Calculated properties

The reaction O-[C3H9Si]* + RuCp2 → O-Ru(C5H5)* + [C3H9Si]C5H5 (RuCp2 = bis(cyclopentadienyl)ruthenium) at a full inhibitor layer of (dimethylamino)trimethylsilane (bound by SiMe3(NMe2) + H* → SiC3H9* + C2H7N; 2.8 per nm²) on amorphous SiO2 with 4.1 OH per nm² (1.45 nm² cell, gas at 10 Pa) was studied in transition-state theory on rev-vdW-DF2//r²SCAN+rVV10 (remark: not checked against measurements; a higher saddle may lie on the way; one patch of a glass that a learned potential made; the slab has a lower form; with estimated vibrations), where its log10(k/s⁻¹) from the adsorbed state at 250 °C equals -27.2.